According to r²SCAN, the AsS$_{3}$Sc$_{4}$(100) surface (I4/mmm) (top layer AsS3Sc4, then AsS3Sc4) has a surface energy γ of 0.64 J m-2.
According to r2SCAN+U, the (10-14) surface of CoSn(BO3)2 (R-3) (ending in 2 O over CoSnB2O2) has a surface energy γ of 1.02 J m-2.
According to r²SCAN, a (10-10) slab of Er-Hg compound ErHg$_{3}$ (P6$_{3}$/mmc) (top layer 2 Hg, then ErHg) has a surface energy γ of 0.62 J m-2.
According to r²SCAN, a (001) slab of Mg-In compound Mg$_{5}$In$_{3}$ (Fmmm) (top layer half a layer of MgIn, then 2 Mg) has a surface energy γ of 0.64 J m-2.